Simulation summary

| Crystal | Space group | System | Method | Remark | Result |
|---|---|---|---|---|---|
| tetragonal K5CoSeO2 | P4/mmm | - | r2SCAN+rVV10 | - | largest local spin magnetic moment μ_spin 1.754 μ_B |
| orthorhombic Cs2Li3GaO4 | Ibam | neutral antisite Ga on the Li sublattice (Ga_Li) (site 1 of 2), 40-atom cell | optB88-vdW | - | computed width of the largest electronic gap close to EF 2.116 eV; computed energy gap between occupied and unoccupied states 2.116 eV |
| orthorhombic Y3C | Immm | (010) surface, 9.9 Å film | HSE12s | - | density of states within about 0.2 eV of the Fermi energy 0.742 states/eV per atom |
| tetragonal Ta4CoSi | I422 | (100) surface, 6.1 Å film | r2SCAN | - | density of states within about 0.2 eV of the Fermi energy 1.074 states/eV per atom |
| hexagonal TaCrAlC | P-6m2 | - | HSE12s | - | computed band gap 0.00 eV |
| tetragonal LaAu2ZnAl | I-4m2 | (100) surface, 4.2 Å film | HSE06 | doubtful: it includes the strain energy of another functional's geometry | E_surf 1.19 J/m² |
| hexagonal Mg3Hf3Zr | P63/m | (0001) surface, 7.4 Å film | r2SCAN | - | E_surf 1.40 J/m² |
| CrGa3 | P42/mnm | neutral Cr vacancy, 32-atom cell, Ga-rich | LDA | doubtful: it includes the strain energy of another functional's geometry | formation energy 1.67 eV |
| K2NiF4-type barium orthostannate | - | Sc replacing Ba (Sc_Ba), 1 in 10 | r2SCAN | - | length of lattice vector a 4.175 Å; c-axis length 13.25 Å; average distance from the impurity site to the 9 nearest atoms 2.656 Å; volume change per atom 0.307 % |
| monoclinic Ta2Co3Cu3 | Cm | - | r2SCAN | - | density of states within about 0.2 eV of the Fermi energy 0.463 states/eV per atom |
| trigonal HfSn3S3Se5 | P3m1 | As replacing S (As_S) (site 3 of 3), 1 in 9 | r2SCAN+D3(BJ) | - | computed width of the largest electronic gap close to EF 0.264 eV; computed energy gap between occupied and unoccupied states 0.000 eV |
| Ti3Si2 | P4/mbm | neutral N interstitial, 30-atom cell, Ti-rich | HSE06 | doubtful: it includes the strain energy of another functional's geometry | formation energy -2.36 eV |
| tetragonal ordered Ge0.125Si0.875 | P-4m2 | - | HSE06 | - | computed width of the largest electronic gap close to EF 1.073 eV; computed energy gap between occupied and unoccupied states 1.073 eV |
| Zr12PdIn3 | P4/mmm | - | N12 | - | ΔEf -0.25 eV per atom |
| monoclinic alumina (Al2O3) | C2/c | (010) surface, 11.5 Å film | r2SCAN+D3(BJ)-ATM | - | ionization potential 7.33 eV |
| SnPb2CdS4 | P4/mmm | - | LAK | doubtful: it includes the strain energy of another functional's geometry | enthalpy of mixing ΔH_mix from the Pm-3m end members Sn3CdS4 and Pb3CdS4 2.069 meV atom⁻¹ |
| orthorhombic CaLaPdCu | Amm2 | Ba replacing La (Ba_La), 1 in 6 | BEEF-vdW | doubtful: it includes the strain energy of another functional's geometry | substitution energy 0.52 eV |
| Ca4Bi4O8IBrCl2 | Cm | - | HSE06 | - | density 5.764 g cm⁻³; average nearest-neighbor distance ⟨dNN⟩ 2.422 Å; length of lattice vector a 11.37 Å; length of lattice vector b 11.16 Å; c-axis length 6.762 Å; β angle of the conventional unit cell 109.6 deg |
| trigonal Sc3NiGa3Si2 | P31m | - | LDA | - | density of states within about 0.4 eV of the Fermi energy 0.452 states/eV per atom |
| CuBSSe | Cc | (010) surface, 10.8 Å film | HISS | - | ionization potential 6.31 eV |
| 6H-Ba4Ta2O9 | P63/m | Sr replacing Ta (Sr_Ta), 1 in 4 | PBEsol | - | computed width of the largest electronic gap close to EF 2.268 eV; computed energy gap between occupied and unoccupied states 0.294 eV |
| Ag2Fe2Rh8Al3Ga | I4/mmm | - | PBEsol | - | net magnetic moment μ 0.56 μ_B/atom |
| orthorhombic MgSc2SnSi | Pmc21 | - | PBEsol | - | ΔEf -0.61 eV per atom |
| orthorhombic Rb2AgVSe4 | Fddd | Sn replacing vanadium (Sn_V), 1 in 4 | r2SCAN | - | length of lattice vector a 6.137 Å; length of lattice vector b 13.81 Å; c-axis length 24.16 Å; average distance from the impurity site to the 4 nearest atoms 2.536 Å; volume change per atom 1.637 % |